We ran DFT (PBEsol) on GaAl3O6 (space group R3) (+1% uniaxial strain along [0001]) and found that its mean transverse strain is -0.199 %.